InNb2S4 (space group R-3m) | r2SCAN+rVV10 | calculated density: 5.11 g cm⁻³ | energy relative to the most stable decomposition products: 47 meV per atom | cohesive energy: 5.20 eV atom⁻¹ | electronic DOS g(EF): 0.48 per eV per atom